[DD-RSH-CAM] bromellite (BeO), sodium substituting for beryllium (Na_Be): distance between Na and its nearest neighbor O in the +2 charge state = 2.00 Å, displacement of Na from the lattice site in charge state +2 = 0.14 Å, distance between Na and its nearest neighbor O in the +1 charge state = 1.98 Å, displacement of Na from the lattice site in charge state +1 = 0.10 Å, distance between Na and its nearest neighbor O in the 0 charge state = 1.98 Å, displacement of Na from the lattice site in charge state 0 = 0.09 Å
[RPBE on r2SCAN geometries] cubic NiSi2 (Fm-3m), cadmium substituting for silicon (Cd_Si) (remark: not checked against measurements): solution energy of Cd relative to bulk Cd and bulk Si = 0.82 eV
[RPBE//rev-vdW-DF2] Al(CH3)2Cl* → Al(CH3)Cl* + CH3* step on a mixed Al/Ni-terminated NiAl(110) slab carrying 1.2 co-adsorbed iPr-amd per nm², 1.64 nm² cell, iPr-amd: N,N'-diisopropylacetamidinate (remark: the barrier may be too high, as the path starts above the reactants' lowest state; the saddle has no imaginary mode on a rigid slab): energy of the activated complex relative to the reactant in the gas phase = 1.46 eV
[PBE0-D3(BJ)/SMD//B3LYP-D4 with 12 explicit outer waters] [Au(C3H4N2)(H2O)3]³⁺ + C3H4N2 ⇌ [Au(C3H4N2)2(H2O)2]³⁺ + H2O in water, ligand, in any protonation state: imidazole (remark: the same calculation in ωB97M-V/SMD missed its lab check; the method's mean absolute error on like measurements is 3.3 log units): lg K for complex formation at 25 °C = 10.4
[LAK on r2SCAN geometries] amorphous multicomponent oxide with In, Ga and Zn cations in a mole ratio of 1:3:2, Ga atom (bonded to 4 O; 3.25 Å from the defect) at an O vacancy (charge 0; the missing O was bonded to 2 Ga and 1 Zn; nearest metals Ga at 1.7 Å, Ga at 1.7 Å, Zn at 2.8 Å, Ga at 3.2 Å and Ga at 3.3 Å) (remark: such values missed their lab check; a learned potential made the glass; the sign means little, as η is near 1): C_Q(⁷¹Ga) = -7.7 MHz
[LAK on r2SCAN geometries] amorphous In-Ga-Zn oxide (In:Ga:Zn = 2:1:1), nearest metal to an H on metal at an O vacancy holding one H (charge -1; with two electrons trapped on metals) (remark: such values missed their lab check; a learned potential made the glass; most sites may ionize in a larger cell; some sites aren't minima in HSE06; some sites include a lasting rearrangement of the glass; most sites are probably less stable than at charge +1): mean absolute ⁷¹Ga NQCC (C_Q) across 10 sites where that atom is Ga = 20.6 MHz, minimum magnitude of C_Q(⁷¹Ga) over 10 such Ga sites = 13.5 MHz, ⁷¹Ga QCC magnitude (C_Q), max. of 10 sites where the metal is Ga = 27.9 MHz, standard deviation (1σ) of the magnitude of the ⁷¹Ga quadrupolar coupling constant C_Q over 10 sites where that atom is Ga = 5.4 MHz
[RPBE//r2SCAN+rVV10] amorphous Si3N4 substrate covered with NH2 at 4.3 per nm² and NH at 4.3 per nm², etch step (*N)2(*NH)SiF + HF(g) → (*N)(*NH)SiF2 + *NH (HF breaking the Si-N back bond (to *N), with a neighbouring group of the surface as the proton's relay), 1.16 nm² slab cell, reaction at the Si with starting bonds of 1.61 Å to F and 1.70, 1.78 and 1.82 Å to N, of which the 1.82 Å one is cleaved (remark: r2SCAN+rVV10 missed its lab check on barriers; its edge-sharing tetrahedra may be unusually reactive; one patch of a glass that a learned potential made; one site of one small amorphous model; the surface is metastable, as it has a lower form): reaction barrier with an intermediate as the reference = 1.09 eV, TS energy relative to isolated reactants = 0.64 eV, reverse barrier height = 2.32 eV
[ωB97M-V//ωB97X-D3(BJ)] gas-phase ligand-exchange reaction BBr3 + BCl3 → BBr2Cl + BBrCl2 (remark: not checked against measurements): ΔH_r(T = 298 K) = 0.3 kJ/mol, reaction Gibbs energy Δ_rG at 100 °C and 1 bar = -6.6 kJ/mol, reaction Gibbs energy Δ_rG at 200 °C and 1 bar = -8.5 kJ/mol, reaction Gibbs energy Δ_rG at 300 °C and 1 bar = -10.5 kJ/mol, reaction Gibbs energy Δ_rG at 400 °C and 1 bar = -12.4 kJ/mol
[HSE06] missing oxygen atom with 2 added hydrogen atoms near the Si(001)/HfO2 interface, 2.7 Å inside the amorphous HfO2 layer from interface 1, the top (001) Si face (remark: one site in one model; a nearby site is lower; a lower state of another sort isn't counted; a lower structure may be missing; the passivant doesn't stay bonded at the defect; not checked against measurements): binding energy (positive if bound) relative to 2 separate atoms of interstitial H 6.9 Å into the amorphous HfO2 (Fermi level at the VBM of Si) = -1.05 eV
[optB88-vdW//rev-vdW-DF2] Hf(HCl)Cp2(NH)Cl adsorbed on Hf/N-terminated HfN(100) (remark: the same calculation in rev-vdW-DF2 missed its lab check; an adsorbate's ring lies on the surface, and has nearly left its metal): formation energy with Hf(s), CH4(g), HCl(g), NH3(g) and H2(g) as reference species = 3.95 eV
[r2SCAN ΔSCF on r2SCAN+rVV10 geometries] fluorinated β-Ga2O3(010), with 2.9 terminal F and 8.7 bridging F per nm², C atom (in C3H9Si; bonded to 3 H and Si; one of 3 alike) of reacted SiMe3Cl (split into C3H9Si (on F) and Cl (on Ga)), coverage 0.73 per nm² (remark: not checked against measurements; the surface is metastable, as it has a lower form; other products may be lower): C 1s core-level shift with respect to C bound to 3 H and Si in gaseous trimethylchlorosilane = -0.11 eV, initial-state part of the C 1s shift relative to C bonded to 3 H and Si in gaseous SiMe3Cl = 0.62 eV, final-state component of the C 1s XPS shift relative to C with 3 H and Si neighbors in gaseous chlorotrimethylsilane = -0.73 eV
[HSE06] MgZnSe2 (P-4m2), interstitial Li, an ordered alloy (remark: a lower state may be missing; this method missed its lab check): maximum stable charge state, q_max = 1 e, lower limit of the stable charge states = 0.00 e
[r2SCAN+rVV10] initially pristine ZrN (100), with 1.2 N per nm² replaced by O, 0.84 nm^2 surface supercell (remark: from a provisional projection): initial-state average ICOHP of the back bonds to N left unbroken, for surface Zr that gains 1 added O neighbours = -3.59 eV, back-bond strength as mean ICOHP after modification, intact Zr–N bonds of surface Zr bonded to 1 added O = -3.84 eV
[LAK on r2SCAN geometries] amorphous In-Zn oxide (In:Zn = 1:2), O atom (bonded to 2 In and 1 Zn; to 2 In and 2 Zn without the defect; 2.64 Å from the defect) at interstitial H (charge -1; as H on metal; nearest metals Zn at 1.7 Å, In at 2.0 Å, Zn at 2.7 Å, In at 2.8 Å and Zn at 2.9 Å) (remark: such values missed their lab check; a learned potential made the glass; usually not the lowest form at this charge; includes a lasting rearrangement of the glass; the sign means little, as η is near 1): ¹⁷O quadrupolar coupling constant C_Q = -4.00 MHz
[optB88-vdW//rev-vdW-DF2] MoO2Cl2* on CH3-precovered Si-terminated t-MoSi2(112) (6.5 CH3 per nm²), cell cross-section 1.24 nm^2 (remark: the same calculation in rev-vdW-DF2 missed its lab check on clean surfaces; the surface itself rearranges; the layer rearranges into a higher form than its reference, and a lower one may exist; it may split as it lands; the layer has a lower arrangement that the search missed; may include a further rebuilding of the surface): adsorption energy E_ads (negative = bound) = -2.67 eV
[HSE06-D3(BJ)//r2SCAN+rVV10 with a CCSD(T) cluster correction] alpha-cristobalite SiO2 (101) surface, single silanol coverage 4.9 /nm², reaction O-Cu(dmap)* + H2O → O-Cu(OH)* + Hdmap (co-reactant's ligand exchange; following O-H* + Cu(dmap)2 → O-Cu(dmap)* + Hdmap; the grafted Cu is bonded to one O and one OH of the surface; dmap = 1-dimethylamino-2-propoxo), periodic surface cell, 1.63 nm² (remark: not checked against measurements; the reference surface relaxed to a lower form): energy of adsorption before reaction, with negative values for bound states = -0.71 eV, energy of the adsorbed products relative to the separated reactants, before desorption = -0.03 eV